DFT results

Compound  Space group  Functional  Result
Ba3Cu2S2F4  Cmmm  r²SCAN  calculated gap's slope with the logarithm of the volume 0.79 eV; gap's slope with pressure -16.7 meV per GPa; calculated least direct gap's slope with the logarithm of the volume 0.79 eV
MnUF6  R-3  r2SCAN+rVV10  shear modulus 14 GPa; Young's modulus 35 GPa